Calculated properties

Li2WSe4 (lithium tungsten selenide) (I-42m, tetragonal) was studied in r2SCAN meta-GGA, where its cell volume per atom equals 28.3 Å³ per atom.
Rb3Mo2Cl9 (P63/mmc) was studied in r2SCAN+rVV10, where its formation energy per atom equals -1.79 eV/atom.
NiMo2O6 (nickel molybdenum oxide) (P42/mnm, tetragonal) was studied in r2SCAN meta-GGA, where its cell volume per atom equals 10.6 Å³ per atom.
Within HSE06 hybrid DFT, Cs2Mn3S4 (cesium manganese sulfide) (Ibam, orthorhombic) is found to have a net spin moment of 0.00 Bohr magnetons per atom.
Within r2SCAN meta-GGA, FeNbI4F2 (C2/m) is found to have a formation energy per atom of -1.33 eV/atom.
Within r2SCAN+U, LiCrTcO4 (Imm2) is found to have a net spin moment of 0.00 Bohr magnetons per atom.
Within DD-r2SCANH with spin-orbit coupling, Rb2PbBr2Cl4 (I4/mmm) is found to have a theoretical band gap of 2.71 eV.
Within r2SCAN meta-GGA, Al2B2O11P2 (Imm2, orthorhombic) is found to have a formation energy per atom of -2.69 eV/atom.
Within r2SCAN+U+rVV10, tungsten(V) oxytrichloride (WOCl3) (P-421m, tetragonal) (remark: the magnetic order is undecided) is found to have a net spin moment of 0.00 Bohr magnetons per atom.
Rb6AlSb3 (rubidium aluminum antimonide) (P21/m, monoclinic) was studied in r2SCAN meta-GGA, where its ion-clamped dielectric constant equals 6.10.
Mn2Pd intermetallic (Pnma, orthorhombic) was studied in r2SCAN meta-GGA, where its formation energy per atom equals -0.33 eV/atom.
MoNi8 intermetallic (P-31m, trigonal) was studied in GGA-PBE, where its formation energy per atom equals -0.03 eV/atom.
Ag2CuZrF8 (silver copper zirconium fluoride) (P-1, triclinic) was studied in r2SCAN meta-GGA, where its largest atomic magnetic moment equals 0.74 μB, its saturation magnetic polarisation J_s equals 0.00 T and its lowest energy among non-FM spin configurations, referenced to FM equals -0.7 meV per magnetic atom.
pyrochlore neodymium hafnium oxide was studied in r2SCAN meta-GGA, where its cell volume per atom equals 13.8 Å³ per atom.
Within r2SCAN meta-GGA, Na2Li2PbO4 (sodium lithium lead oxide) (Cmcm, orthorhombic) is found to have a relative mass loss Δm/m_0 for the first O2 release step of 4.8 %.
LaTiO3 (R-3c) was studied in r2SCAN meta-GGA, where its net spin moment equals 0.20 Bohr magnetons per atom. When LaTiO3 (phase not stated) is measured, the saturation moment per atom is 0.0014 μB (4.2 K, weak ferromagnet).
LiTl3SiS4 (R3m) was studied in GGA-PBE, where its formation energy per atom equals -0.60 eV/atom.
MgCoFe4O8 (magnesium cobalt iron oxide) (C2/m, monoclinic) was studied in r2SCAN+U, where its theoretical minimum vertical gap between the valence and conduction bands equals 1.76 eV.
Within r2SCAN+rVV10, bismuth monotelluride (BiTe) (P-3m1, trigonal) is found to have an incompressibility of 32 GPa.
Within rev-vdW-DF2, LiErS2 (lithium erbium sulfide) (P-3m1, trigonal) is found to have a formation energy per atom of -1.92 eV/atom.
Within r2SCAN+rVV10, Mg3Be2Te5 (P21) is found to have a net spin moment of 0.00 Bohr magnetons per atom.
Li8Al3Si5 (lithium aluminum silicide) (P-43m, cubic) was studied in GGA-PBE, where its crystallographic density D_x equals 1.90 g/cm3, its E_hull (compound itself excluded from the hull) equals 208 meV per atom, its cohesive energy (E_coh) equals 2.91 eV/atom and its density of states at the Fermi energy equals 0.55 per eV per atom.
Br6OsS2 (C2/c, monoclinic) was studied in HSE06 hybrid DFT, where its theoretical minimum vertical gap between the valence and conduction bands equals 2.22 eV.
Within HSE06 hybrid DFT, CsAuS (cesium gold sulfide) (Pmma, orthorhombic) is found to have a theoretical band gap of 2.44 eV.
AuTl2 intermetallic (Pnma, orthorhombic) was studied in r2SCAN meta-GGA, where its formation energy per atom equals -0.03 eV/atom.
Sr2Rh3Pb intermetallic (R-3m, rhombohedral) was studied in r2SCAN meta-GGA, where its net spin moment equals 0.00 Bohr magnetons per atom.
Sr2CrRuO6 (strontium chromium ruthenium oxide) (P-3m1, trigonal) was studied in r2SCAN meta-GGA, where its cell volume per atom equals 12.1 Å³ per atom.
Within r2SCAN+rVV10, BBi2CsS5 (P21/m, monoclinic) is found to have a crystallographic density D_x of 5.24 g/cm3, an E_hull (compound itself excluded from the hull) of 5 meV per atom and a cohesive energy (E_coh) of 3.77 eV/atom.
Fr2TlLuCl6 (francium thallium lutetium chloride) (Fm-3m, cubic) was studied in HSEsol, where its theoretical band gap equals 5.08 eV.
Within r2SCAN meta-GGA, Ce2AlCrO6 (Fm-3m) is found to have an incompressibility of 208 GPa.
Within r2SCAN+rVV10, Tl4BaTe3 (thallium barium telluride) (R-3m, rhombohedral) is found to have a theoretical band gap of 0.83 eV.
Within r2SCAN meta-GGA, Rb2MgMnF6 (Fm-3m) is found to have a net spin moment of 0.00 Bohr magnetons per atom.